Computed values

At the vdW-DF3-opt2 level, RbKAlF5 (Pmmm, No. 47) shows a lowest optical phonon at the zone centre (negative if imaginary) of 72.24 cm⁻¹. According to r2SCAN, Cu3AlS4 (I-42m, No. 121) has a volume of 17.9 Å³/atom. At the PBEsol level, Nb3TiC4 (Cmmm, No. 65) shows a lowest optical phonon at the zone centre (negative if imaginary) of 151.7 cm⁻¹, an electron-phonon coupling constant λ of 0.647 and an electrons' mean free path at 300 K of 4.933 nm. According to PBEsol, In4GaP2Sb3 (R3m, No. 160) (remark: without LO-TO splitting) has a top optical phonon of 331 cm-1. At the PET-OMAD-S (machine-learned potential) level, ZnInPS (R3m) shows a bulk modulus of 66 GPa. At the MACE-MPA-0 (machine-learned potential) level, In2ZnSnN4 (Pm, No. 6) shows a lowest optical phonon at the zone centre (negative if imaginary) of 83.56 cm⁻¹. According to r2SCAN, InAl4N2As3 (I-4m2, No. 119) has a density of states within about 0.2 eV of the Fermi level of 0.097 states/eV per atom. At the PBEsol level, Zn6S4SeTe (P3m1, No. 156) shows a volume of 21.1 Å³/atom. At the HSE06 level, Cs3PS3 (R3m) shows a volume of 35.5 Å³/atom. According to PBEsol, MgYPt2Si2 (P-3m1, No. 164) has a density of states within about 0.2 eV of the Fermi level of 0.407 states/eV per atom, a shear modulus (Hill average) of 55.92 GPa, a Young's modulus (Hill average) of 147.2 GPa, an elastic constant C11 of 268.1 GPa, an elastic constant C12 of 130.0 GPa and an elastic constant C13 of 84.30 GPa. At the vdW-DF-cx level, WSe3 (Pm-3m) (+0.8% biaxial strain in the (001) plane) (remark: doubtful: the k-mesh, or the interpolation on it, may be too coarse; without LO-TO splitting) shows a top optical phonon of 245 cm-1. At the HSE06+D3(BJ) level, Mo3PtS7Te (P3m1, No. 156) shows an elastic constant C33 of 74.62 GPa, an elastic constant C44 of 25.86 GPa and a Poisson's ratio (Hill average) of 0.234. According to HSE06, Hf2SnAs3 (P-4m2, No. 115) (with the lattice vectors of Hf2GeAs3) has a density of states within about 0.2 eV of the Fermi level of 0.214 states/eV per atom. At the GLLB-SC level, Y2C3N6 (C2/m, No. 12) shows a mean electron mass of 0.94 m_e. According to r2SCAN+D3(BJ), monoclinic GaTe (C2/m) (+3% uniaxial strain along [010]) has an energy relative to the unstrained cell of 5.443 meV/atom and a uniaxial stress, positive in tension of 1.863 GPa. At the PET-OMat-S (machine-learned potential) level, ordered In0.6Al0.4P (I-4m2, No. 119) (remark: without LO-TO splitting) shows a top optical phonon of 418 cm-1. At the r2SCAN level, Zn5S3SeTe (Imm2, No. 44) (remark: doubtful) shows a hole mass (harmonic mean over directions) of 0.491 m_e. At the r2SCAN+D3(BJ)-ATM level, ZnInAlS4 (I-4, No. 82) (+1.5% (100) biaxial strain) shows a calculated band gap of 2.61 eV. According to HSE06+D3(BJ), TaMoS3Se (P3m1, No. 156) has a density of states within about 0.2 eV of the Fermi level of 0.334 states/eV per atom. According to r2SCAN, NbIrCo2 (P4/mmm) has a lattice constant a of 3.728 Å, a lattice constant c of 3.696 Å, a density of 13.03 g/cm³, a mean distance to the nearest neighbour of 2.625 Å, a shortest distance from Ir to its first shell of neighbours of 2.625 Å and a longest distance from Ir to its first shell of neighbours of 2.636 Å. At the PBEsol level, Sr2PtCo3 (R-3m, No. 166) (remark: without LO-TO splitting) shows a top optical phonon of 198 cm-1. At the LDA level, Pt2Sn (I4/mmm, No. 139) shows a density of states within about 0.2 eV of the Fermi level of 0.353 states/eV per atom and a mean Fermi velocity of 10.27 10⁵ m/s. At the SevenNet-l3i5 (machine-learned potential) level, V2W (C2/m, No. 12) shows an energy of formation of -0.10 eV/atom. According to PBEsol, SrLaAg2Ge2 (P-3m1, No. 164) has a resistivity times mean free path, ρλ (in the basal plane) of 21.19 10⁻¹⁶ Ω m², a resistivity times mean free path, ρλ (along c) of 22.60 10⁻¹⁶ Ω m², a Poisson's ratio (Hill average) of 0.286, a longitudinal speed of sound in a polycrystal of 3.809 km/s, a transverse speed of sound in a polycrystal of 2.086 km/s and an elastic Debye temperature of 240.6 K.